First-principles data

r²SCAN+rVV10 gives the reaction Si-CH3 + CH3OH → Si-OCH3 + CH4 of one molecule with one Si-CH3 bond in OSG network (SiCOH) of composition Si30C10O55H30 with a third as many CH3 groups as silicon atoms (chosen typical bond 1.83 Å, attacked Si first shell O at 1.61, 1.63, 1.65 Å plus C at 1.83 Å, leaving C 3×H + 1×Si inclined 110°, 111°, 112° to the bond) (remark: the glass is a bond-switching model) a zero-point shift in the energy of the molecular precursor state at the bond (free gas and empty glass as reference) of 0.03 eV, a ZPE of the transition state minus that of the free gas and the empty glass of -0.05 eV and a zero-point vibrational energy correction to ΔE_rxn (from the separated molecule and glass, by-product taken out to the gas phase) of -0.02 eV.
PBEsol ΔSCF on r²SCAN+rVV10 geometries predicts that a Cl atom (bonded to Mo, and to Ti of the surface; one of 3 alike) of intact adsorbed MoOCl4 on clean TiN(100) surface (coverage = 0.86/nm2) (remark: its lab check passed, but had no case like this; partly dissociated, with a bond stretched by over 18%; may be in another magnetic state) has a Cl 2p3/2 binding energy (referenced to the Fermi level, calibrated to one measured line) of 198.69 eV.
r²SCAN+rVV10 predicts that a surface O atom (bonded to H and Al, and to In of the adsorbate; accepting an H bond from N, donating an H bond to O; level with the adsorbate-free surface's top heavy atom) beside intact adsorbed InMe3 on (OH + H)/AlN(10-10) (one Al-OH bond per top Al, one N-H bond per top N) (coverage = 1.08/nm2) (remark: the surface is metastable, as it has a lower form) has an O-H bond distance of 0.98 Å, an O-Al bond distance of 1.76 Å, an O–In bond length to the adsorbate of 2.33 Å, a hydrogen-bond distance to the H of the donor N–H group of 2.29 Å and a donated H-bond length (H···O) of 1.80 Å.
transition-state theory on RPBE//r²SCAN+rVV10 predicts that the reaction SiH2CH3* → SiH(CH3)* + H* (decomposition of an adsorbed fragment; the group's H moves to a surface Ge atom that is bonded to its site, and its Si atom bonds to a surface Ge atom that is bonded to its site) at neighbouring atoms of two dimers in one row (Ge-SiH2CH3 and Ge-H) on otherwise clean germanium (001)-(2×1) surface (2.56 nm² simulation cell) (remark: r2SCAN+rVV10 missed its lab check on barriers; a state with two lone dangling bonds may have a lower, spin-polarized form; the reference surface relaxed to a lower form) has a log10(k/s⁻¹) at 300 °C of 7.0, a log10(k/s⁻¹) at 400 °C of 7.8 and a log10(k/s⁻¹) at 500 °C of 8.5.
PBEsol on rescaled r²SCAN geometries predicts that F bound to the Ir vacancy in orthorhombic IrSi (Pnma, No. 62) (F adjacent to 1 Si and 1 Ir) (remark: not checked against measurements) has a ZPE-uncorrected E_bind(F_i–vacancy) with attraction taken as positive of 2.38 eV and an Eb(F–vacancy) for interstitial F (positive = bound, incl. r²SCAN ZPE) of 2.38 eV.
PBEsol ΔSCF on r²SCAN+rVV10 geometries predicts that a Si atom (in C6H14NSi; bonded to N, and to 4 Ta of the surface) of reacted SiH3(NiPr2) (split into C6H14NSi (on Ta) and 3 × H (on Ta)) on Ta(110) (clean surface) (coverage = 0.81/nm2) (remark: its lab check passed, but had no case like this; other products may be lower) has a Si 2p3/2 binding energy (referenced to the Fermi level, calibrated to one measured line) of 98.75 eV.
RPBE on r²SCAN geometries predicts that the recoil ejection of F from the surface of pristine Al(100) after an uptake of 25.1 F atoms nm⁻² (outward normal impulse on an outermost fluorine atom bound to the surface via 2 aluminum neighbors, 1.27 nm² simulation cell at 0 K) (remark: the same calculation in r2SCAN missed its lab check on differences between elements' cohesive energies) has an energy to remove a neutral F atom to infinity without relaxation of 7.31 eV.
r2SCAN meta-GGA predicts that Ti on Mo's site next to interstitial H in 2H-MoS2 (P63/mmc) (2H polytype, at the measured lattice, charge -1) has an atoms-in-molecules (AIM) charge of one sulfur atom 0.8 Å from the defect's center of -0.51 e, a S Bader charge averaged over 2 atoms located 2.5 Å from the center of the defect of -0.74 e, an atoms-in-molecules (AIM) charge of one sulfur atom 3.0 Å from the defect's center of -0.73 e, an atoms-in-molecules (AIM) charge of one sulfur atom 3.4 Å from the defect's center of -0.64 e, a Mo Bader charge averaged over 2 atoms located 3.6 Å from the center of the defect of 1.23 e and a mean net Bader charge of 2 sulfur atoms located 3.9 Å from the center of the defect (algebraically lower of 2 site types there) of -0.72 e.